HISS gives a Si monovacancy in the vicinity of the Si0.75Ge0.25(001)/SiO2 interface with Si0.75Ge0.25 biaxially strained to the Si lattice parameter (d = 2.0 Å from interface 2 into Si0.75Ge0.25, NN: 4 Si) (remark: one site in one model; one charge is only metastable; a nearby site is lower; a lower state of another sort isn't counted; includes a wider rearrangement of the stack; the carrier is trapped on other atoms nearby; not converged with the cell's size; the same calculation in HSE06 missed its lab check) a transition level above valence band of Si0.75Ge0.25 (+2/+1) of -0.11 eV. HSE06 gives an O-vacancy center near the dielectric/semiconductor interface of HfO2/SiO2/s-Si0.75Ge0.25(001) (strained to Si) (in amorphous SiO2, 0.1 Å from interface 1, where SiO2 meets the top (001) surface of Si0.75Ge0.25) (remark: one site in one model; one charge is only metastable; this method missed its lab check) a transition level above valence band of Si0.75Ge0.25 (0/-1) of 2.83 eV, a transition level above valence band of Si0.75Ge0.25 (0/-2) of 2.02 eV and a transition level above valence band of Si0.75Ge0.25 (-1/-2) of 1.21 eV.